Calculated properties

1. Tl4SnS3 (space group I4cm, tetragonal): r²SCAN formation energy per atom -0.4 eV atom⁻¹